TaNb5O8(PO4)4F2 (space group P21/c) / r²SCAN+rVV10 / formation energy: -2.81 eV/atom
MgAl2GeO6 (space group R-3, rhombohedral) / r²SCAN / shear modulus: 126 GPa / Young's modulus: 317 GPa
BaZnAl4Si2 (space group P4/mmm, tetragonal) / GGA-PBEsol / formation energy: -0.18 eV/atom
PaVO5(110) surface (space group Pbcm, orthorhombic) / r²SCAN / surface energy: 0.97 J/m2
MnV2O3 (space group C2/m, monoclinic) / r²SCAN / density: 5.64 g/cm³ / energy above competing phases: 101 meV/atom / cohesive energy: 5.62 eV/atom
La4IrCu2Si3HCl (space group R3m) / GGA-PBEsol / net magnetic moment: 0.00 μB/atom
LiBaTeF (space group P4/nmm, tetragonal) / r²SCAN+rVV10 / density: 4.96 g/cm³ / energy above competing phases: 49 meV/atom / cohesive energy: 4.42 eV/atom
YCdAsSe (space group P3m1, trigonal) / r²SCAN+rVV10 / density: 5.59 g/cm³ / cohesive energy: 4.13 eV/atom